Within PBE, NbW2 [P-3m1] is found to have an electronic density of states near the Fermi level (within about 0.4 eV) of 0.497 states/eV per atom.
ordered Hf0.25Zr0.25Ti0.5S2 [P1] was studied in PBE, where its volume per atom equals 19 Å³/atom.